crystal  space group  case  method  remark  result
Ga1 Ti2 Zn1  No. 123  under biaxial strain of +3.6% in the (001) plane, other dimensions fixed  TM  -  density of states within about 0.2 eV of the Fermi level 0.921 states/eV per atom; energy relative to the unstrained cell 27.19 meV/atom; mean in-plane stress, positive in tension 8.402 GPa
Ba2 Hf1 O4  No. 139  under biaxial strain of +1% in the (110) plane, other dimensions fixed  GLLB-SC  -  computed band gap 6.35 eV
Gd2RuIn  P63cm  -  PBE+U  -  largest spin moment on one atom 6.980 μB
Ag2CdSiSe3Te  Cm  at 0.5 GPa  r2SCAN  -  volume 26.8 Å³ per atom
TaCo2Ni  I-4m2  +1.5% shear strain between [100] and [001]  SOGGA  -  density of states within about 0.2 eV of the Fermi level 0.855 states/eV per atom; mean Fermi velocity 2.270 10⁵ m/s; spin polarisation near the Fermi level -50.02 %; largest spin moment on one atom 0.960 μB
TiSiC2  P63mc  +1.5% uniaxial strain along [11-20]  PBEsol  -  hole mass (harmonic mean over directions) 1.513 m_e
CaFe5  P6/mmm  -  PET-OMat-S (machine-learned potential)  -  elastic constant C44 58.77 GPa; Poisson's ratio (Hill average) 0.235; longitudinal speed of sound in a polycrystal 5.067 km/s; transverse speed of sound in a polycrystal 2.981 km/s; elastic Debye temperature 402.1 K
ordered In2Se0.5S0.5  No. 166  -  PBEsol  -  lattice constant a 3.934 Å; lattice constant c 68.08 Å; density 6.225 g/cm³; mean distance to the nearest neighbour 2.837 Å
C1 Si7 Sn4  No. 6  -  r2SCAN  -  shortest distance from C to its first shell of neighbours 1.917 Å; longest distance from C to its first shell of neighbours 1.917 Å
Sr4Sb2O  I4mm  -  vdW-DF2  without LO-TO splitting  highest zone-center phonon frequency 285 cm⁻¹
BaScGeF  P4/nmm  -  r2SCAN  -  formation energy -2.07 eV per atom
Cu1 Ni6 Ti5  No. 71  -  MACE-MPA-0 (machine-learned potential)  without LO-TO splitting  highest zone-center phonon frequency 261 cm⁻¹
LiGeBiSe3  P3m1  P3m1 order with 33% unlike pairs  BLYP  -  volume 27.3 Å³ per atom
ordered CuGa0.5Al0.5O2  No. 164  +0.8% isotropic strain within the (0001) plane  r2SCAN  -  mean electron effective mass 0.56 electron masses
Hf2Zr3N4  P-3m1  -  SevenNet-l3i5 (machine-learned potential)  -  bulk modulus 218 GPa
Zr2Co3Ni  R-3m  +1.5% biaxial strain in the (10-10) plane  mBEEF  -  density of states within about 0.2 eV of the Fermi level 1.252 states/eV per atom